{"formula": "rhombohedral PbAl2MnO6", "sg": "R3, no. 146", "xc": "DFT-LDA", "remark": "not the ground state; doubtful: it includes the strain energy of another functional's geometry", "formation enthalpy [eV/atom]": -2.39}
{"formula": "monoclinic SnIrTe4", "sg": "P2/m, no. 10", "xc": "HSE06+D3(BJ)", "mean density of states in a window of roughly ±0.2 eV centred on EF [states/eV per atom]": 0.254, "G_VRH [GPa]": 40.29, "VRH Young's modulus [GPa]": 102.1, "Poisson's ratio νH in the Hill approximation": 0.267, "speed of sound (longitudinal, polycrystalline) [km/s]": 3.762, "polycrystalline transverse sound velocity [km/s]": 2.120}
{"formula": "tetragonal ordered Sr0.5Ca0.5RuO3", "sg": "P4/mmm, no. 123", "xc": "r2SCAN meta-GGA", "reflectance R at λ = 589 nm [%]": 9.071, "n at 589 nm": 1.825, "k at 589 nm": 0.219, "n at 193 nm": 1.863}
{"formula": "trigonal rubidium cobalt fluoride", "sg": "P-3m1, no. 164", "xc": "r2SCAN meta-GGA", "calculated band gap on the k-point mesh, which may exceed the true gap (0 if below 0.1 eV) [eV]": 1.49}
{"formula": "Pb3Cd2S2Te3", "sg": "Cm", "case": "on the lattice of Pb3Zn2S2Te3", "xc": "TM", "calculated lowest direct band-gap energy E_dir [eV]": 0.386}
{"formula": "rhombohedral In4HgAs4Se", "sg": "R3m, no. 160", "xc": "DFT (PBEsol)", "volume [Å³/atom]": 28.4}
{"formula": "trigonal GaCrCu2O4", "sg": "P-3m1, no. 164", "case": "spins up-up-down", "xc": "DFT (PBEsol)", "largest local spin magnetic moment μ_spin [μ_B]": 2.749, "magnetic energy difference ΔE vs. the FM-start calculation [meV per Cr atom]": -30.28}
{"formula": "monoclinic CCl3F3Si", "sg": "C2/m, no. 12", "case": "at 1 GPa", "xc": "rVV10", "remark": "without LO-TO splitting", "maximum zone-center phonon frequency (no LO-TO splitting) [1/cm]": 1136}